First-principles data

DFT (r2SCAN) gives In3BN2P2 (space group P3m1) (-2.4% biaxial strain in the (0001) plane) a lattice constant a of 3.505 Å, a lattice constant c of 12.37 Å, a density of 5.615 g/cm³, a mean distance to the nearest neighbour of 2.032 Å, a shortest distance from In to its first shell of neighbours of 2.120 Å and a longest distance from In to its first shell of neighbours of 2.176 Å.
SevenNet-l3i5 (machine-learned potential) predicts that BaMg2LaCo (space group P4/mmm) (remark: without LO-TO splitting) has a top optical phonon of 213 cm-1.